First-principles data

Crystal & Space group & System & Theory & Result \\
\hline
Zr$_{2}$Pt$_{2}$S$_{2}$Te$_{5}$Se & No. 8 & - & BEEF-vdW & E$_{form}$ -0.6 eV per atom \\
Ti2RuSi2 & Immm & +1.6% biaxial strain in the (001) plane & hybrid DFT (HSE06) & frequency of the lowest Γ-point optical mode (negative values denote imaginary frequencies) 136.4 cm⁻¹ \\